formula, system, method, remark, result
Si(001)-(2×1):Cl, "reaction H2(g) + Cl* → H* + HCl(g) (exchange with a surface group; the two bonds swap partners) at a surface Si atom, 2.36 nm² cell", transition-state theory on rev-vdW-DF2//r2SCAN+rVV10, not checked against measurements, "log10 of the rate of crossing the barrier in s⁻¹ (from the gas at 1 Torr, per free site, 400 °C) -10.2; log10 of the rate of crossing the barrier in s⁻¹ (from the gas at 1 Torr, per free site, 600 °C) -6.9; log10 of the rate of crossing the barrier in s⁻¹ (from the gas at 1 Torr, per free site, 800 °C) -4.8; log10 of the rate of crossing the barrier in s⁻¹ (from the gas at 1 Torr, per free site, 1000 °C) -3.3"
α-cristobalite SiO2(101) with 4.9 single Si-OH groups per nm², "reaction O-BCl2* + H2O → O-BCl(OH)* + HCl (co-reactant's ligand exchange; following O-H* + BCl3 → O-BCl2* + HCl; the grafted B is bonded to one O of the surface), 1.63 nm² cell", transition-state theory on HSE06-D3(BJ)//r2SCAN+rVV10, r2SCAN+rVV10 missed its lab check on barriers, "log10 of the rate of crossing the barrier in s⁻¹ (from the gas at 1 Torr, per free site, 300 °C) 4.7; log10 of the rate of crossing the barrier in s⁻¹ (from the gas at 1 Torr, per free site, 400 °C) 4.0; log10 of the rate constant of crossing the barrier in s⁻¹ (from the adsorbed state, 100 °C) 7.2; log10 of the rate constant of crossing the barrier in s⁻¹ (from the adsorbed state, 200 °C) 8.3; log10 of the rate constant of crossing the barrier in s⁻¹ (from the adsorbed state, 300 °C) 9.0; log10 of the rate constant of crossing the barrier in s⁻¹ (from the adsorbed state, 400 °C) 9.5"
clean Ge(001)-(2×1), "reaction GeCl4(g) → GeCl3* + Cl* (dissociative adsorption; the two halves go to facing atoms of two dimer rows) at whichever two nearby dimer atoms give the lowest path (bare Ge and bare Ge), 2.56 nm² cell", transition-state theory on r2SCAN+rVV10, this method missed its lab check on barriers; a barrierless path may exist, "log10 of the rate of crossing the barrier in s⁻¹ (from the gas at 1 Torr, per free site, 300 °C) 3.2; log10 of the rate of crossing the barrier in s⁻¹ (from the gas at 1 Torr, per free site, 400 °C) 3.0; log10 of the rate of crossing the barrier in s⁻¹ (from the gas at 1 Torr, per free site, 500 °C) 2.8; log10 of the rate constant of crossing the barrier in s⁻¹ (from the adsorbed state, 300 °C) 10.5; log10 of the rate constant of crossing the barrier in s⁻¹ (from the adsorbed state, 400 °C) 10.8; log10 of the rate constant of crossing the barrier in s⁻¹ (from the adsorbed state, 500 °C) 11.0"
"clean silicon-terminated germanium (001) surface, 2×1", "reaction Si2H6(g) → SiH3* + SiH3* (dissociative adsorption; the two halves go to the two atoms of one dimer) at whichever two nearby dimer atoms give the lowest path (bare Si and bare Si), 2.56 nm² cell", transition-state theory on RPBE//r2SCAN+rVV10, r2SCAN+rVV10 missed its lab check on barriers; a lower path may exist, "log10 of the rate of crossing the barrier in s⁻¹ (from the gas at 1 Torr, per free site, 300 °C) -4.9; log10 of the rate of crossing the barrier in s⁻¹ (from the gas at 1 Torr, per free site, 400 °C) -3.9; log10 of the rate of crossing the barrier in s⁻¹ (from the gas at 1 Torr, per free site, 500 °C) -3.1"
β-Si3N4(0001) with 6.0 NH2 and 6.0 NH per nm², "reaction N-SiH2Cl* + H → N-SiHCl* + H2 (hydrogen abstraction by a radical; following N-H* + SiH2Cl2 → N-SiH2Cl* + HCl; the grafted Si is bonded to one NH of the surface), 1.50 nm² cell", transition-state theory on ωB97M-V//r2SCAN+rVV10 with a CCSD(T) cluster correction, not checked against measurements, "log10 of the rate of crossing the barrier in s⁻¹ (from the gas at 1 Torr, per free site, 100 °C) 4.0; log10 of the rate of crossing the barrier in s⁻¹ (from the gas at 1 Torr, per free site, 200 °C) 4.3; log10 of the rate of crossing the barrier in s⁻¹ (from the gas at 1 Torr, per free site, 300 °C) 4.6; log10 of the rate of crossing the barrier in s⁻¹ (from the gas at 1 Torr, per free site, 400 °C) 4.8"
"HfO2(001) (monoclinic phase, bare surface)", "etch step CCl4(g) → CCl3 (near the surface, with no covalent bond to it) + Cl (on 2 Hf), where the CCl3 is held as a cation (CCl4 breaking its C-Cl bond), 1.06 nm² cell", transition-state theory on RPBE//r2SCAN+rVV10, "not checked against measurements; the surface is metastable, as it has a lower form", "log10 of the rate of crossing the barrier in s⁻¹ (from the gas at 1 Torr, per free site, 25 °C) -17.6; log10 of the rate of crossing the barrier in s⁻¹ (from the gas at 1 Torr, per free site, 250 °C) -9.2; log10 of the rate of crossing the barrier in s⁻¹ (from the gas at 1 Torr, per free site, 600 °C) -4.6"
"clean Si(001)-2×1, with one C atom in the nearest like top site that isn't bonded to the site", "reaction PH3(g) → PH2* + H* (dissociative adsorption) at the two atoms of one dimer (bare Si and bare Si), 2.36 nm² cell", transition-state theory on r2SCAN+rVV10, this method missed its lab check on barriers, "log10 of the rate of crossing the barrier in s⁻¹ (from the gas at 1 Torr, per free site, 1000 °C) 4.6; log10 of the rate constant of crossing the barrier in s⁻¹ (from the adsorbed state, 400 °C) 8.0; log10 of the rate constant of crossing the barrier in s⁻¹ (from the adsorbed state, 600 °C) 9.0; log10 of the rate constant of crossing the barrier in s⁻¹ (from the adsorbed state, 800 °C) 9.7; log10 of the rate constant of crossing the barrier in s⁻¹ (from the adsorbed state, 1000 °C) 10.1"
clean TiC(100) slab, "etch step NF3(g) → F (on 1 Ti) + NF2 (on 1 Ti) (NF3 breaking its N-F bond), 1.21 nm² cell", transition-state theory on RPBE//r2SCAN+rVV10, not checked against measurements; a structure isn't fully relaxed; the path was followed in a higher electronic state, "log10 of the rate of crossing the barrier in s⁻¹ (from the gas at 1 Torr, per free site, 250 °C) -0.1; log10 of the rate of crossing the barrier in s⁻¹ (from the gas at 1 Torr, per free site, 600 °C) 1.3"
"a-InGaZnO4 surface, OH coverage 6.9 nm⁻²", "reaction O-AlEt2* + H2O → O-AlEt(OH)* + C2H6 (co-reactant's ligand exchange; following O-H* + AlEt3 → O-AlEt2* + C2H6; the grafted Al is bonded to one O and one OH of the surface), 1.16 nm² cell", transition-state theory on rev-vdW-DF2//r2SCAN+rVV10, r2SCAN+rVV10 missed its lab check on barriers; one patch of a glass that a learned potential made; the reference surface relaxed to a lower form, "log10 of the rate of crossing the barrier in s⁻¹ (from the gas at 1 Torr, per free site, 100 °C) 1.0; log10 of the rate of crossing the barrier in s⁻¹ (from the gas at 1 Torr, per free site, 200 °C) 1.1; log10 of the rate of crossing the barrier in s⁻¹ (from the gas at 1 Torr, per free site, 300 °C) 1.1; log10 of the rate of crossing the barrier in s⁻¹ (from the gas at 1 Torr, per free site, 400 °C) 1.1; log10 of the rate constant of crossing the barrier in s⁻¹ (from the adsorbed state, 100 °C) 3.9; log10 of the rate constant of crossing the barrier in s⁻¹ (from the adsorbed state, 200 °C) 5.7"
"fluorinated m-ZrO2(-111), F areal density 18.0 × 10¹⁴ cm⁻²", "ligand transfer F* + SiCl4 → Cl* + SiFCl3, which hands Cl to a top Zr atom (originally bonded to 5 F and 3 O), 1.33 nm² cell", transition-state theory on HSE06-D3(BJ)//r2SCAN+rVV10, "r2SCAN+rVV10 missed its lab check on barriers; a higher saddle may lie on the way; the starting site has a lower form; the surface is metastable, as it has a lower form", "log10 of the rate of crossing the barrier in s⁻¹ (from the gas at 1 Torr, per free site, 150 °C) -5.0; log10 of the rate of crossing the barrier in s⁻¹ (from the gas at 1 Torr, per free site, 250 °C) -3.9; log10 of the rate of crossing the barrier in s⁻¹ (from the gas at 1 Torr, per free site, 350 °C) -3.2; log10 of the rate constant of crossing the barrier in s⁻¹ (from the adsorbed state, 150 °C) -0.4; log10 of the rate constant of crossing the barrier in s⁻¹ (from the adsorbed state, 250 °C) 1.8; log10 of the rate constant of crossing the barrier in s⁻¹ (from the adsorbed state, 350 °C) 3.3"